Simulation summary

Sc2HfAl6 in #191; r2SCAN meta-GGA; reflectance (450 nm) 52 %; reflectance (550 nm) 48 %; reflectance (633 nm) 49 %; reflectance (650 nm) 50 %
La2IrSi in Amm2; r2SCAN meta-GGA; reflectance (450 nm) 49 %; reflectance (550 nm) 50 %; reflectance (633 nm) 49 %; reflectance (650 nm) 49 %
Ca4Pd3Ge in #25; r2SCAN meta-GGA; reflectance (450 nm) 44 %; reflectance (550 nm) 50 %; reflectance (633 nm) 49 %; reflectance (650 nm) 50 %
CaLa2PdIn3Ge2 in Amm2; r2SCAN meta-GGA; reflectance (450 nm) 50 %; reflectance (550 nm) 55 %; reflectance (633 nm) 55 %; reflectance (650 nm) 56 %
Ti2TaP2 in P4/mbm; r2SCAN meta-GGA; reflectance (450 nm) 47 %; reflectance (550 nm) 49 %; reflectance (633 nm) 55 %; reflectance (650 nm) 57 %
Sc3RhPdGa3Ge in P-6; r2SCAN meta-GGA; reflectance (450 nm) 49 %; reflectance (550 nm) 49 %; reflectance (633 nm) 54 %; reflectance (650 nm) 54 %
Cu4GaAl in C2/m; r2SCAN meta-GGA; reflectance (450 nm) 59 %; reflectance (550 nm) 65 %; reflectance (633 nm) 67 %; reflectance (650 nm) 68 %
Ca5CuGa4 in P4/mmm; r2SCAN meta-GGA; reflectance (450 nm) 49 %; reflectance (550 nm) 64 %; reflectance (633 nm) 69 %; reflectance (650 nm) 70 %
PdCu6Zn in P-6m2; r2SCAN meta-GGA; reflectance (450 nm) 61 %; reflectance (550 nm) 68 %; reflectance (633 nm) 71 %; reflectance (650 nm) 72 %
Cs2NaCaF6 in Fm-3m; r2SCAN meta-GGA; reflectance (450 nm) 3 %; reflectance (550 nm) 2 %; reflectance (633 nm) 2 %; reflectance (650 nm) 2 %
Ba2Pd6BiTe in #12; r2SCAN+rVV10; reflectance (450 nm) 47 %; reflectance (550 nm) 50 %; reflectance (633 nm) 49 %; reflectance (650 nm) 49 %
TiPt6Zn in P4/mmm; r2SCAN meta-GGA; reflectance (450 nm) 68 %; reflectance (550 nm) 65 %; reflectance (633 nm) 58 %; reflectance (650 nm) 58 %